Task: estimate the LAK on r2SCAN geometries result for an O atom (bonded to 2 In and 1 Ga; 2.07 Å from the defect) at interstitial H (charge +1; as a hydroxyl; nearest metals In at 2.7 Å, Zn at 2.8 Å, In at 2.8 Å, In at 3.1 Å and In at 3.1 Å) in melt-quenched amorphous InGaZnO4 (quench rate 270 K/ps) (remark: such values missed their lab check; a learned potential made the glass; includes a lasting rearrangement of the glass).
Answer: ¹⁷O quadrupole coupling constant (C_Q) 3.35 MHz